First-principles data

formula; symmetry; functional; result
cubic InSnBi₂; Fm3̄m; r2SCAN+rVV10; "permittivity at 633 nm (ε1) -26; permittivity at 633 nm (ε2) 21"
monoclinic NiPd₂Sb₄; C2/m; r2SCAN meta-GGA; states at Fermi level with spin-orbit coupling 0.41 per eV per atom
triclinic Sr₆Co₃ScO₁₂; P1; r2SCAN+U; "elastic constant (C11) 209 GPa; elastic constant (C12) 95.0 GPa; elastic constant (C13) 89.9 GPa; elastic constant (C22) 200 GPa; elastic constant (C23) 98.8 GPa; elastic constant (C33) 205 GPa"
monoclinic AlH₂P₃O₁₀·2H₂O; P2/c; HSE06 hybrid DFT; calculated band gap 7.78 eV
orthorhombic Nb₂SbO₇F; Cmmm; r2SCAN meta-GGA; "gap slope with pressure 48.9 meV/GPa; calculated gap slope with log volume -10.9 eV; calculated least direct gap slope with log volume -11.2 eV; hydrostatic bulk modulus 223 GPa"
monoclinic NiTeO₄; P2/m; r2SCAN+U+rVV10 shifted to the HSE06 gap; "refractive index at long wavelengths 1.99; electronic permittivity 3.95; refractive index at 589 nm 2.04; birefringence at long wavelengths 0.238; birefringence at 589 nm 0.256; onset of direct absorption at 1 per μm 3.52 eV"
La2PtO4; I4/mmm; r2SCAN meta-GGA; "shear modulus 64.9 GPa; Young's modulus 169 GPa; Poisson ratio 0.30; density 8.50 g/cm³; hydrostatic bulk modulus 135 GPa; universal anisotropy index 1.2"
triclinic CsHIF₇; P1̄; r2SCAN meta-GGA; "electrons per atom (filled shells, F 2p) 5.5; band centre from the valence band top (filled shells, F 2p) -2.74 eV"
tetragonal CeOSe; P4/nmm; r2SCAN meta-GGA; "field gradient Vzz (O) 0.45 ×10²¹ V/m²; field gradient's asymmetry (O) 0.00; quadrupole coupling size (O) 0.277 MHz; highest NQR line (O) 0.083 MHz; field gradient Vzz (Se) -3.14 ×10²¹ V/m²; field gradient's asymmetry (Se) 0.00"
orthorhombic RbCuScS₃; Cmcm; r2SCAN meta-GGA; "quadrupole coupling size (Cu) 21.9 MHz; highest NQR line (Cu) 11.0 MHz; field gradient Vzz (Sc) 1.82 ×10²¹ V/m²; field gradient's asymmetry (Sc) 0.30; quadrupole coupling size (Sc) 9.66 MHz; highest NQR line (Sc) 2.05 MHz"
triclinic CuMoF₆; P1̄; r2SCAN+U; "electron density of states mass 9.1 m_e; effective density of conduction states at 300 K 6.9e+20 per cm³; distance to the next conduction band of its spin 0.67 eV; distance to the conduction bottom of the other spin 1.86 eV; hole mass 7.0 m_e; hole density of states mass 7.3 m_e"
pseudowollastonite-type barium germanate; C2/c; r2SCAN meta-GGA; "bulk over shear modulus 2.10; longitudinal sound speed 4.69 km/s; transverse sound speed 2.53 km/s; mean sound speed 2.83 km/s; Debye temperature 320 K; minimum lattice thermal conductivity 0.78 W/(m K)"
monoclinic mercury tungstate (HgWO₄); C2/c; r2SCAN meta-GGA; "elastic constant (C11) 262 GPa; elastic constant (C12) 89.6 GPa; elastic constant (C13) 76.4 GPa; elastic constant (C22) 86.2 GPa; elastic constant (C23) 33.4 GPa; elastic constant (C33) 126 GPa"
monoclinic La₂Cu₂In₃; C2/m; r2SCAN meta-GGA; "mean Bader basin volume (La) 24.8 Å³; mean Bader basin volume (Cu) 19.3 Å³; mean Bader basin volume (In) 26.0 Å³"
ZrMoZn4; F-43m; r2SCAN meta-GGA; "plasma frequency 2.38 eV; rms Fermi velocity 2.95 ×10⁵ m/s; resistivity times mean free path 27.6 ×10⁻¹⁶ Ω m²"
KCaTiCl6; C2/c; r2SCAN+U+rVV10; volume 28.4 Å³ per atom